We ran r²SCAN on Hf4CoCuAs2 (Pm) and found that its states at the Fermi level per eV per atom of its element (Hf 5d) is 0.70, its states at the Fermi level per eV per atom of its element (Co 3d) is 0.66, its states at the Fermi level per eV per atom of its element (Cu 3d) is 0.15, its states at the Fermi level per eV per atom of its element (As 4s) is 0.010 and its states at the Fermi level per eV per atom of its element (As 4p) is 0.080. When Ag$_{2}$RuO$_{4}$ (C2/m) is calculated with r²SCAN, the states at the Fermi level per eV per atom of its element (Ag 4d) is 0.083, the states at the Fermi level per eV per atom of its element (Ru 4d) is 0.80 and the states at the Fermi level per eV per atom of its element (O 2p) is 0.16.